{"formula": "Y3Mg3Ir2Ga", "sg": "P-62m", "xc": "DFT-r2SCAN", "D(E_F) [per eV per atom]": 0.48}